Calculated properties

INT2 of the aqueous Si–Ge bond cleavage in the Si(OH)3–GeH3 cluster (SiGe model) by HF2⁻ with NH4⁺, 3 further explicit waters, etchant at 1 mol/L, its parts already together, associative path; at this point: with the bond broken and a new group on the center by ωB97M-V/SMD//B3LYP-D4 -> IAO net charge q(Si) of the central atom 1.99 e, charge of the departing Ge atom in the intrinsic atomic orbital basis -0.35 e, Wiberg bond index of the newly formed Si–F bond 0.61
second TS for breaking the Si-Si bond of SiH(SiH3)2-SiH3 (model cluster for silicon) by OH⁻ in water, 3 further explicit waters, etchant at 1 mol/L, associative path; at this point: Si-Si breaks by ωB97M-V/SMD//B3LYP-D4 -> IAO net charge q(Si) of the central atom 0.49 e, charge of the departing Si atom in the intrinsic atomic orbital basis -0.02 e